amorphous indium gallium zinc oxide with an atomic ratio of In:Ga:Zn = 1:2:1, Ga atom (bonded to 4 O; 3.09 Å from the defect) at an O vacancy holding one H (charge +1; as H on metal; the missing O was bonded to 1 In, 1 Ga and 1 Zn; nearest metals Zn at 2.0 Å, Ga at 2.0 Å, In at 2.9 Å, Ga at 3.1 Å and Ga at 3.2 Å) by DFT-r2SCAN (remark: not checked against measurements; a learned potential made the glass; without the cell's charged background, about 0.2 eV higher per unit of positive charge; with the core hole its sign may differ) → initial-state Ga 1s binding-energy shift (relative to its element's mean in the defect-free film) -0.12 eV, initial-state Ga 1s binding-energy shift (relative to the same atom without the defect) 0.06 eV
amorphous In-Ga-Zn oxide (In:Ga:Zn = 2:3:1), Ga atom (bonded to 4 O; 3.89 Å from the defect) at an O vacancy with one H 2.6 Å away (charge -1; as H on metal; the missing O was bonded to 3 In; the metals nearest to the vacant site are In at 1.5 Å, In at 2.0 Å, In at 2.3 Å, Ga at 3.1 Å and Zn at 3.2 Å) by DFT-r2SCAN (remark: not checked against measurements; a learned potential made the glass; metals trap two of the electrons, and in HSE06 such forms are almost never as stable as charge +1; without the cell's charged background, about 0.2 eV higher per unit of positive charge; with the core hole its sign may differ) → initial-state Ga 1s binding-energy shift (relative to its element's mean in the defect-free film) -0.14 eV, initial-state Ga 1s binding-energy shift (relative to the same atom without the defect) 0.14 eV
amorphous In-Ga-Zn oxide (In:Ga:Zn = 3:2:1), Ga atom (bonded to 5 O; 3.46 Å from the defect) at an O vacancy with one H 2.4 Å away (charge -1; as H on metal; the missing O was bonded to 1 In, 1 Ga and 2 Zn; the metals nearest to the vacant site are In at 1.7 Å, In at 1.9 Å, Ga at 2.5 Å, In at 2.5 Å and In at 3.4 Å) by DFT-r2SCAN (remark: not checked against measurements; a learned potential made the glass; it may ionize in a larger cell; metals trap two of the electrons, and in HSE06 such forms are almost never as stable as charge +1; without the cell's charged background, about 0.2 eV higher per unit of positive charge; with the core hole its sign may differ) → initial-state Ga 1s binding-energy shift (relative to its element's mean in the defect-free film) 0.22 eV, initial-state Ga 1s binding-energy shift (relative to the same atom without the defect) 0.03 eV
amorphous GaZnO_x (Ga/Zn = 2/1), Ga atom (neighbours O at 1.80, 1.86, 1.87 and 1.89 Å; nearest metal Ga at 3.02 Å), defect-free, quenched sample 6 by DFT-r2SCAN (remark: not checked against measurements; a learned potential made the glass) → initial-state Ga 1s binding-energy shift (relative to its element's mean in the defect-free film) 0.08 eV
amorphous In-Ga oxide (In:Ga = 1:5), Ga atom (neighbours O at 1.89, 1.93, 1.93 and 2.14 Å; H at 1.65 Å; nearest metal Ga at 2.89 Å; 1.65 Å from the defect) at an O vacancy holding one H (charge +1; as H on metal; the missing O was bonded to 1 In and 2 Ga; nearest metals Ga at 2.0 Å, In at 2.1 Å, Ga at 3.0 Å, Ga at 3.1 Å and Ga at 3.6 Å) by DFT-r2SCAN (remark: not checked against measurements; a learned potential made the glass; without the cell's charged background, about 0.2 eV higher per unit of positive charge; with the core hole its sign may differ) → initial-state Ga 1s binding-energy shift (relative to its element's mean in the defect-free film) 1.00 eV, initial-state Ga 1s binding-energy shift (relative to the same atom without the defect) 0.23 eV
amorphous InGaZnO4 with a low mass density of 5.53 g cm⁻³, Ga atom (bonded to 4 O; 2.93 Å from the defect) at an O vacancy with one H 2.2 Å away (charge -1; as H on metal; the missing O was bonded to 2 In and 1 Ga; the metals nearest to the vacant site are In at 1.4 Å, In at 1.9 Å, Ga at 2.9 Å, Zn at 3.0 Å and Ga at 3.1 Å) by DFT-r2SCAN (remark: not checked against measurements; a learned potential made the glass; it may ionize in a larger cell; metals trap two of the electrons, and in HSE06 such forms are almost never as stable as charge +1; without the cell's charged background, about 0.2 eV higher per unit of positive charge; with the core hole its sign may differ) → initial-state Ga 1s binding-energy shift (relative to its element's mean in the defect-free film) 0.01 eV, initial-state Ga 1s binding-energy shift (relative to the same atom without the defect) 0.04 eV
amorphous GaZnO_x (Ga/Zn = 5/1), Ga atom (bonded to 4 O; to 5 O without the defect; 2.28 Å from the defect) at an O vacancy (charge 0; the missing O was bonded to 3 Ga; nearest metals Ga at 1.5 Å, Ga at 1.6 Å, Ga at 2.3 Å, Ga at 3.4 Å and Ga at 3.4 Å) by DFT-r2SCAN (remark: not checked against measurements; a learned potential made the glass; with the core hole its sign may differ) → initial-state Ga 1s binding-energy shift (relative to its element's mean in the defect-free film) 0.22 eV, initial-state Ga 1s binding-energy shift (relative to the same atom without the defect) 0.26 eV
amorphous indium gallium zinc oxide with an atomic ratio of In:Ga:Zn = 1:3:2, Ga atom (bonded to 4 O; 2.60 Å from the defect) at an O vacancy (charge +2; the missing O was bonded to 2 Ga and 1 Zn; nearest metals Ga at 1.9 Å, Zn at 2.6 Å, Ga at 2.6 Å, Ga at 3.3 Å and Zn at 3.4 Å) by DFT-r2SCAN (remark: not checked against measurements; a learned potential made the glass; without the cell's charged background, about 0.2 eV higher per unit of positive charge; with the core hole its sign may differ) → initial-state Ga 1s binding-energy shift (relative to its element's mean in the defect-free film) 0.13 eV, initial-state Ga 1s binding-energy shift (relative to the same atom without the defect) 0.20 eV
amorphous In-Ga oxide (In:Ga = 1:2), Ga atom (bonded to 5 O; 3.92 Å from the defect) at an O vacancy (charge +2; the missing O was bonded to 1 In and 2 Ga; nearest metals Ga at 2.0 Å, Ga at 2.3 Å, In at 2.5 Å, Ga at 2.9 Å and Ga at 3.1 Å) by DFT-r2SCAN (remark: not checked against measurements; a learned potential made the glass; without the cell's charged background, about 0.2 eV higher per unit of positive charge; with the core hole its sign may differ) → initial-state Ga 1s binding-energy shift (relative to its element's mean in the defect-free film) 0.00 eV, initial-state Ga 1s binding-energy shift (relative to the same atom without the defect) 0.13 eV
amorphous GaZnO_x (Ga/Zn = 1/2), Ga atom (bonded to 4 O; 3.34 Å from the defect) at interstitial H (charge -1; as a hydroxyl; nearest metals Ga at 2.4 Å, Ga at 2.6 Å, Zn at 2.6 Å, Zn at 2.8 Å and Zn at 3.0 Å) by DFT-r2SCAN (remark: not checked against measurements; a learned potential made the glass; metals trap two of the electrons, and in HSE06 such forms are almost never as stable as charge +1; without the cell's charged background, about 0.2 eV higher per unit of positive charge; with the core hole its sign may differ) → initial-state Ga 1s binding-energy shift (relative to its element's mean in the defect-free film) 0.13 eV, initial-state Ga 1s binding-energy shift (relative to the same atom without the defect) -0.35 eV
amorphous indium gallium zinc oxide with an atomic ratio of In:Ga:Zn = 1:4:1, Ga atom (neighbours O at 1.88, 1.91, 1.92, 1.92 and 1.98 Å; nearest metal Ga at 2.90 Å), defect-free, quenched sample 4 by DFT-r2SCAN (remark: not checked against measurements; a learned potential made the glass) → initial-state Ga 1s binding-energy shift (relative to its element's mean in the defect-free film) 0.16 eV
amorphous In-Ga-Zn oxide (In:Ga:Zn = 2:1:3), Ga atom (neighbours O at 1.81, 1.85, 1.87 and 1.88 Å; nearest metal Zn at 2.88 Å), defect-free, quenched sample 4 by DFT-r2SCAN (remark: not checked against measurements; a learned potential made the glass) → initial-state Ga 1s binding-energy shift (relative to its element's mean in the defect-free film) -0.20 eV